First-principles data

## clean Ru(0001) surface, tris(dimethylamino)silane adsorbed on a full inhibitor layer of butanethiol (bound by BuSH → C4H9S* + ½ H2; 5.7 per nm²), less one molecule per cell,, 1.57 nm² periodic slab model
optB88-vdW//r²SCAN+rVV10 results
remark: not checked against measurements
molecular adsorption energy (negative if bound): -0.82 eV